DFT results

| compound | space group | method | result |
|---|---|---|---|
| RbSrCl3 | Pnma | r2SCAN+rVV10 | calculated band gap 6.05 eV |
| YCuGa | C2/m | DFT-r2SCAN | formation energy -0.56 eV/atom |
| La2Pd5Ga | I4mm | DFT-r2SCAN | permittivity at 633 nm (ε1) -0.81; permittivity at 633 nm (ε2) 16 |
| CuNiSe4 | C2/m | DFT-r2SCAN | volume 18.5 Å³/atom |
| C12H17Cl2N2O3Re | P1 | r2SCAN+rVV10 | nearest neighbours (N–H) 1.02 Å; nearest neighbours (H–C) 1.08 Å; nearest neighbours (C–O) 1.21 Å; nearest neighbours (N–C) 1.35 Å; nearest neighbours (Re–O) 1.68 Å; nearest neighbours (H–Cl) 2.18 Å |
| Ca4Pt3Bi8 | P-4m2 | r2SCAN+rVV10 | unscreened plasma energy of free electrons 4.40 eV; least unscreened plasma energy over polarisations 1.69 eV; lowest plasmon 13.25 eV; plasmonic quality −ε1/ε2 at 633 nm 1.5; sunlight absorbed by an opaque piece 30 %; daylight through a 10 nm film 45 % |
| Cs2HgGeTe4 | I-42m | r2SCAN+rVV10 | hole mass (in the ab plane) 0.89 m_e; hole mass (along c) 0.86 m_e |
| LaRuIn | C2/m | DFT-r2SCAN | mean Bader charge (La) 1.18 e; mean Bader charge (Ru) -0.98 e; mean Bader charge (In) -0.20 e |
| FeNiRh2 | I-4m2 | DFT-r2SCAN | plasma frequency 4.44 eV; rms Fermi velocity 2.97 ×10⁵ m/s; resistivity times mean free path 9.32 ×10⁻¹⁶ Ω m²; lowest plasma frequency 4.27 eV; highest plasma frequency 4.52 eV; resistivity times mean free path along best axis 8.83 ×10⁻¹⁶ Ω m² |
| Ba2RhCuSb2 | P-6m2 | r2SCAN+rVV10 | electrons per atom (filled shells, Sb 5s) 1.7; band centre from the Fermi level (filled shells, Sb 5s) -9.24 eV; electrons per atom (filled shells, Sb 5p) 4.3; band centre from the Fermi level (filled shells, Sb 5p) -2.44 eV |
| AgPbPuCl6 | P42nm | r2SCAN+rVV10 | distance to the next valence band of its spin 0.00 eV; distance to the valence top of the other spin 1.05 eV |
| Nb3VRu | C2/m | DFT-r2SCAN | nearest neighbours (V–Ru) 2.70 Å; nearest neighbours (Nb–Ru) 2.73 Å; nearest neighbours (Nb–V) 2.73 Å |
| C15H17IO3 | P-1 | r2SCAN+rVV10 | electrons per atom (filled shells, C 2p) 2.8; band centre from the valence band top (filled shells, C 2p) -4.74 eV; electrons per atom (filled shells, H 1s) 0.7; band centre from the valence band top (filled shells, H 1s) -4.96 eV; electrons per atom (filled shells, O 2p) 4.5; band centre from the valence band top (filled shells, O 2p) -3.43 eV |
| TiRh4Al3 | P4/mmm | DFT-r2SCAN | permittivity at 633 nm (ε1) 12; permittivity at 633 nm (ε2) 12 |
| Ca2FeO4 | I4/mmm | r2SCAN+U | resistivity times mean free path along worst axis 366 ×10⁻¹⁶ Ω m²; spin polarisation of current 100 % |
| Ca2AgO3 | C2/m | DFT-r2SCAN | electron density of states mass 2.9 m_e; effective density of conduction states at 300 K 1.2e+20 per cm³; distance to the next conduction band of its spin 3.44 eV; hole mass 0.50 m_e; hole density of states mass 2.9 m_e; effective density of valence states at 300 K 1.3e+20 per cm³ |